Calculated properties

Task: estimate the LDA result for zinc germanium diarsenide (R3m, No. 160).
Answer: calculated band gap 0.00 eV
Experimentally, ZnGeAs2 (chalcopyrite, I-42d) has a band gap of 1.16 eV.

Q: What does rev-vdW-DF2 give for TaSbCl (P3m1, No. 156)?
A: The calculated band gap is 0.00 eV.

Q: What does PBE give for VRu5Co4 (P4/mmm, No. 123)?
A: The calculated band gap is 0.00 eV.

Task: estimate the revTPSS result for zinc-blende SiGe (F-43m).
Answer: calculated band gap 0.52 eV
Experiment gives Si0.5Ge0.5 (alloy, amorphous) an optical gap of 1.43 eV (film, hydrogenated a-Si,Ge:H, about 50 at.% Ge, magnetron sputtered, Tauc plot).